Computed values

We ran rev-vdW-DF2 on the surface reaction OH(ads) → H(ads) + O(ads) on Mo(111) (remark: not checked against measurements) and found that its reaction energy with each species adsorbed separately is -0.62 eV.

When interstitial O near the interface of SiO2 on Si(001) under 1.5% biaxial compression (Δz = 0.1 Å into Si from interface 1, 2 Si bonded in the 0 state, 2 Si in the -2 state) is calculated with HISS (remark: one site in one model; shallow levels aren't counted), the charge state of lowest formation energy over the whole Si band gap is 0.00 e.

We ran optB88-vdW//rev-vdW-DF2 on Ni(CH3N(CH3)CH2C(CH3)O)(dmap) adsorbed on Al/Ni-terminated NiAl(110) (dmap: 1-dimethylamino-2-propoxide) (remark: the same calculation in rev-vdW-DF2 missed its lab check) and found that its ΔE$_{form}$, energy zero set by solid Ni and CH$_4$, H$_2$O, NH$_3$ and H$_2$ gases is 7.06 eV.

We ran DFT-r2SCAN on an In atom (neighbours O at 2.11, 2.13, 2.18, 2.22, 2.25 and 2.33 Å; nearest metal Zn at 2.98 Å; 5.38 Å from the defect) at an O vacancy (charge +1; the missing O was bonded to 1 In and 2 Zn; nearest metals Zn at 1.7 Å, Zn at 1.9 Å, In at 2.4 Å, In at 3.4 Å and Zn at 3.6 Å) in non-crystalline In-Zn oxide of metal composition In:Zn = 1:1 (remark: not checked against measurements; a learned potential made the glass; it may ionize in a larger cell; this method's Ga and In couplings were 30 to 70% too small in two measured radicals; the isotropic part lacks core polarization; this form is never the stable one in HSE06) and found that its isotropic hyperfine constant A$_{iso}$ of ¹¹⁵In is 85.1 MHz, its ¹¹⁵In hyperfine coupling tensor principal component (smallest in magnitude) is 82.8 MHz, its principal hyperfine parameter A$_{ii}$ of ¹¹⁵In (second largest in magnitude) is 83.0 MHz and its ¹¹⁵In HFCC (largest-magnitude principal component) is 89.5 MHz.

We ran r²SCAN+rVV10 on wurtzite GaN:Mg (18.8% of cation sites) with compensating N vacancies (6.25% of N sites) (fully relaxed, single Ga$_{39}$Mg$_9$N$_{45}$ SQS, single domain) and found that its e33 (clamped-ion) is -0.61 C/m², its internal-strain part of the piezoelectric stress constant e33 is 1.55 C/m² and its C33 at fixed internal atomic coordinates is 385 GPa.

When the initial uptake of (cyclopentadienyl)tris(dimethylamido)zirconium with no inhibitor on bare W(110) surface relative to amorphous HfO$_2$ with 6.7 OH nm⁻² (p$_{precursor}$ = 10 Pa) is calculated with transition-state theory on optB88-vdW//r²SCAN+rVV10 (no better than guessing on published processes) (remark: r2SCAN+rVV10 missed its lab check on sticking probabilities; first steps on ideal surfaces, not a film's selectivity; one patch of a glass that a learned potential made; this approach missed its lab check on selectivity; uptake on HfO2 may be too high; uptake on W(110) may be too high), the log10 of the uptake rate ratio of W(110) to HfO$_2$ at 150 °C is 0.0, the log10 of the uptake rate ratio of W(110) to HfO$_2$ at 250 °C is 0.0 and the log10 of the uptake rate ratio of W(110) to HfO$_2$ at 350 °C is 0.0.

We ran one-shot HSE06 on r²SCAN+rVV10 orbitals and geometries on a free-standing (111) slab of monoclinic (P21/c) HfO$_2$ with 5 cation layers (ε$_∥$ = -1.5% (biaxial), no surface passivation) (remark: not checked against measurements) and found that its surface energy per unit area (mean of both faces, relative to the equally strained crystal) is 1.3 J/m2, its E − E$_{bulk}$(monoclinic P21/c, unstrained) is 400.5 meV per cation and its ΔE$_{bulk}$ of the parent crystal at the same strain vs. the strain-free m-phase (P21/c) is 23.7 meV per cation.

We ran transition-state theory on r²SCAN+rVV10 (no better than guessing on published processes) on the initial uptake of tricarbonyl(trimethylenemethane)ruthenium after the inhibitor butanal (100 Pa; a layer with a one-molecule gap in each cell wherever it stays) on pristine TiN(100) against an amorphous SiO$_2$ surface carrying 4.1 OH groups per nm² (p$_{precursor}$ = 10 Pa) (remark: this method missed its lab check on sticking probabilities; first steps on ideal surfaces, not a film's selectivity; one patch of a glass that a learned potential made; the limits are for a further step that takes 1 s or no time; the reference surface relaxed to a lower form; the slab has a lower form; this approach missed its lab check on selectivity; uptake on TiN(100) is rough) and found that its lower limit of the base-10 logarithm of the rate of uptake on TiN(100) relative to that on SiO$_2$ at 250 °C is -16.3, its lower limit of the base-10 logarithm of the rate of uptake on TiN(100) relative to that on SiO$_2$ at 350 °C is -13.8, its upper limit of log10 of the uptake rate on TiN(100) over that on SiO$_2$ at 250 °C is -14.8 and its upper limit of log10 of the uptake rate on TiN(100) over that on SiO$_2$ at 350 °C is -10.5.

We ran HSE06 ΔSCF on r²SCAN geometries on a Zn atom (neighbours O at 1.94, 1.97 and 2.04 Å; H at 1.69 Å; nearest metal Zn at 2.92 Å; 1.69 Å from the defect) at interstitial H (charge -1; as H on metal; nearest metals Zn at 1.7 Å, Zn at 1.7 Å, Ga at 2.6 Å, Zn at 2.7 Å and Ga at 3.0 Å) in amorphous In-Ga-Zn oxide (In:Ga:Zn = 1:3:6) (remark: not checked against measurements; a learned potential made the glass; usually not the lowest form at this charge; without the cell's charged background, about 0.2 eV higher per unit of positive charge) and found that its ΔE$_B$(Zn 2p) with respect to the pristine-film Zn average is -0.10 eV.

We ran DFT-r2SCAN on the bcc-Nb Σ25(430) STGB with tilt axis [001] (remark: not checked against measurements) and found that its work of cohesion of the perfect crystal across the grain-boundary planes is 4.61 J/m2.

When substitutional N at the O site in amorphous In$_2$O$_3$ (at the oxygen site whose three bonds to indium measured 2.07, 2.08 and 2.14 Å before defect formation) is calculated with DFT-r2SCAN (remark: a learned potential made the glass; not checked against measurements, and a related check on crystals missed; one site in one model), the incorporation energy of ½N$_2$ into the O vacancy (initial charge 0, final charge -1, Fermi energy at the CBM, negative if exothermic) is 1.61 eV and the incorporation energy of ½N$_2$ into the O vacancy (initial charge +2, final charge -1, Fermi energy at the CBM, negative if exothermic) is 2.97 eV.

We ran a collision-limit estimate on CCSD(T)//PBE0-D3(BJ) on the gas-phase reaction GeH3Et → GeH2Et + H (remark: not checked against measurements) and found that its maximum possible log10 k∞ at 200 °C, k∞ in s⁻¹ is -22.6, its maximum possible log10 k∞ at 300 °C, k∞ in s⁻¹ is -15.7 and its maximum possible log10 k∞ at 400 °C, k∞ in s⁻¹ is -10.9.